{"compound": "shorted FeCAP made of (001)-oriented Pca21 Hf0.5Zr0.5O2 and Ru(0001) electrodes", "system": "8 cation planes thick, ordered alloy, hcp Ru strained to fit the film, abrupt single-domain model, polarization counted from cubic fluorite, polarized from bottom to top, with one O vacancy in the outermost layer at the bottom interface, one per 79 Å², neutral cell", "method": "PBEsol on r²SCAN+rVV10 geometries", "remark": "not checked against measurements; the electrode is strained by up to 5.9%", "vacancy formation energy (relative to O2 at 0 K, uncorrected) [eV]": 3.31}